Computed values

Crystal; Space group; System; Functional; Result
NbRh₆Ti₅; Immm, no. 71; -; r2SCAN; formation energy -0.8 eV/atom
CaPtZn; Pnma, no. 62; face: (1 0 1); r2SCAN; "mean surface energy of the equilibrium shape 0.98 J/m²; share of the equilibrium shape on its main form of face 22 %; flatness of the equilibrium shape 1.1; elongation of the equilibrium shape 1.02; sphericity of the equilibrium shape 0.95; formation energy of a 5 nm particle -0.711 eV per atom"
Fe2MnGe; Fm-3m; -; r2SCAN; "density 8.18 g/cm³; energy above competing phases 132 meV/atom; cohesive energy 4.10 eV/atom; states at Fermi level 0.58 per eV per atom"
BaCu₂Se₄Sn; Ama2, no. 40; -; HSE06; formation energy -0.9 eV/atom
L10 CoPt; P4/mmm; interstitial H; r2SCAN; "binding energy of one added H atom -0.43 eV; volume that one added H atom takes up 3.0 Å³"
MnP-type GeNi; -; -; PBEsol; bulk modulus 156 GPa
Mg₇O₂₄Si₈; C2/m, no. 12; -; r2SCAN; magnetic moment 0.0 μB/atom
B₆Hf₂Ta₃; Cmmm, no. 65; -; r2SCAN; bulk modulus 262 GPa